DFT results

1. single-layer α-In₂Se₃-structured In₂SeTe₂ with atomic planes Se/In/Te/In/Te from the bottom up, the polar form is the one with its fourfold metal below, uniform polarization reversal at fixed lattice, starting with the fourfold metal below and sixfold above, s is the path length over all atoms: r²SCAN+rVV10 (remark: not checked against measurements; rough, as the gap is nearly or fully closed) energy relative to the start at s = 5.27 Å 13.3 meV per 5-atom cell